A (001) slab of Ta$_2$N$_3$ [#115] was studied in DFT-r2SCAN, where its electron work function equals 5.0 eV.
The (001) surface of Ni29Al5P5 [Pmmm] was studied in DFT-r2SCAN, where its electron work function equals 5.3 eV.
Within DFT-PBEsol, a (130) slab of Ti$_3$Al$_6$Ge [#65] is found to have an electron work function of 4.3 eV.
Within DFT-r2SCAN, a (010) slab of Mn$_2$CoSn [#44] is found to have an electron work function of 4.4 eV.
Within DFT-r2SCAN, the (212) surface of TiAuAl2 [P4/mmm] is found to have an electron work function of 4.3 eV.
Within DFT-r2SCAN, a (110) slab of TiFeIr$_2$ [#225] is found to have an electron work function of 4.7 eV.
Within DFT-r2SCAN, a (211) slab of Hf$_2$TaGe$_2$ [#127] is found to have an electron work function of 4.1 eV.
Within DFT-r2SCAN, the (001) surface of LiC5 [Cmmm] is found to have an electron work function of 2.5 eV.
A (0001) slab of Pd$_4$Pb [#166] was studied in DFT-r2SCAN, where its electron work function equals 4.6 eV.
A (001) slab of Bi$_4$Cu$_8$O$_4$S$_7$ [#139] was studied in r2SCAN+rVV10, where its electron work function equals 6.3 eV.
A (20-21) slab of LaNi$_2$Rh$_3$ [#191] (treated as non-magnetic) was studied in DFT-r2SCAN, where its electron work function equals 3.9 eV.
Within r2SCAN+rVV10, a (111) slab of RhCuGa$_2$ [#67] is found to have an electron work function of 4.5 eV.
Within DFT-r2SCAN, the (0001) surface of NaNb3N4 [P-3m1] is found to have an electron work function of 2.2 eV.
Within DFT-r2SCAN, a (102) slab of MnPt [#62] is found to have an electron work function of 4.7 eV.
Within DFT-r2SCAN, a (111) slab of TiNiCu$_2$ [#139] (treated as non-magnetic) is found to have an electron work function of 4.3 eV.
Within DFT-r2SCAN, the (0001) surface of Sc2ZrTlP2S2 [R-3m] is found to have an electron work function of 3.1 eV.
A (112) slab of ZrZnGe [#62] was studied in DFT-r2SCAN, where its electron work function equals 4.2 eV.
A (001) slab of CoSi$_4$ [#139] (treated as non-magnetic) was studied in DFT-r2SCAN, where its electron work function equals 5.0 eV.
Within DFT-r2SCAN, the (100) surface of CaNd2Os3Si9 [I4mm] is found to have an electron work function of 4.2 eV.
The (021) surface of Sc4AlN3 [Cmcm] was studied in DFT-r2SCAN, where its electron work function equals 3.0 eV.
The (100) surface of ScNi2 [Fd-3m] (no spin) was studied in DFT-r2SCAN, where its electron work function equals 3.7 eV.
A (100) slab of La$_3$BC$_2$O [#63] was studied in DFT-r2SCAN, where its electron work function equals 2.0 eV.
A (223) slab of Li$_9$RhPt$_6$Al$_{20}$ [#12] was studied in r2SCAN+rVV10, where its electron work function equals 3.8 eV.
A (31-1) slab of Rh$_3$Bi$_4$ [#12] was studied in r2SCAN+rVV10, where its electron work function equals 4.2 eV.
Within DFT-r2SCAN, the (103) surface of NdFe2Si2 [I4/mmm] is found to have an electron work function of 3.7 eV.
Within DFT-r2SCAN, the (20-21) surface of La2CuGa3 [P6/mmm] is found to have an electron work function of 3.5 eV.
Within DFT-r2SCAN, a (10-10) slab of Sc$_2$InSe [#194] is found to have an electron work function of 3.3 eV.
Within DFT-r2SCAN, a (0001) slab of LiMgB$_3$C$_3$ [#167] is found to have an electron work function of 3.1 eV.
Within DFT-r2SCAN, the (101) surface of Sc2B3C [Cmcm] is found to have an electron work function of 3.7 eV.
A (10-14) slab of Cs$_2$AuH$_2$ [#166] was studied in r2SCAN+rVV10, where its electron work function equals 1.9 eV.
The (100) surface of AcRu2Ge2 [P4/nmm] was studied in DFT-r2SCAN, where its electron work function equals 3.8 eV.
Within DFT-r2SCAN, a (110) slab of D03 Fe$_3$Co [#225] is found to have an electron work function of 4.9 eV.